Compound & Case & Functional & Remark & Harmonic frequency [cm⁻¹] \\
\hline
α-cristobalite SiO2(101) slab bearing 4.9 single silanols (≡Si-OH) per square nanometer of surface & band of the O-H stretch of OH bonded to Si (one mode per cell) at the reacting site after the step O-H* + SiMe3(OMe) → O-SiMe2(OMe)* + CH4, 1.6 nm² cell & rev-vdW-DF2 & such values missed their lab check in r2SCAN+rVV10; the product may have lower forms & 3651 \\
β-phase Si3N4 (0001) surface with areal densities of 6.0 NH2/nm² and 6.0 NH/nm² & band of the bend of CH bonded to two C (mixed with the C-C stretch of CH bonded to two C; the 4th highest in wavenumber of 9 such; one mode per cell) at the reacting site after the step N-H* + SiPh(OMe)3 → N-SiPh(OMe)2* + MeOH, 1.5 nm² cell & r2SCAN+rVV10 & such values missed their lab check in r2SCAN+rVV10; the product may have lower forms & 1095 \\